beta-Si3N4, Si-site Sb, q = -1, Sb relaxed off-site to a vacancy–interstitial-like geometry, no electron–phonon scattering, defect density 1e20 cm⁻³, isotropic average
functional: r2SCAN + T-matrix and Boltzmann transport
remark: this method missed its lab check on dopants that give free carriers; the defect's scattering is probably a little low; this method makes the pure crystal's conductivity far too high
defect-induced thermal resistivity at 300 K: 11 m K/kW